Calculated properties

We ran r²SCAN on the (010) surface plane of Sc6Fe2Tl (space group No. 71) and found that its γ_surf is 1.42 J/m2.
We ran r²SCAN on the (112) surface plane of YNi4Cu8 (space group No. 139) (no spin) and found that its electron work function is 4.29 eV.